When the (P_N–As_N) defect complex in α-GaN (charge +1, spin 1/2, about C1 symmetry, nucleus: Ga with 3 N at 1.92 to 1.93 Å and 1 As at 2.29 Å, 2.29 Å from the atom with the most spin, the lower in isotropic coupling's size of 2 such) is calculated with PBEsol on HSE06 geometries, the e²qQ/h for ⁶⁹Ga is 17.7 MHz and the spin density integrated over the atom's Voronoi cell is 0.002 electrons.
We ran r2SCAN on HSE06 geometries on the point defect Te_O in monoclinic Ga2O3 (charge +1, spin 1/2, on the O site with 3 Ga at a mean 1.91 Å, about Cs symmetry, nucleus: Ga with 4 O at 1.82 to 1.89 Å, 3.12 Å from the atom with the most spin, mean of 2 alike) (remark: this charge is never the stable one) and found that its e²qQ/h for ⁶⁹Ga is 18.1 MHz and its spin density integrated over the atom's Voronoi cell is 0.008 electrons.